Simulation summary

DFT (r2SCAN) predicts that Bi2TiAlO6 (space group P4/mmm) (remark: doubtful: it includes the strain energy of another functional's geometry) has an energy of formation of -2.2 eV/atom.
PET-OMat-S (machine-learned potential) predicts that Ta2MoIn (space group Fm-3m) (remark: without LO-TO splitting) has a top optical phonon of 192 cm-1.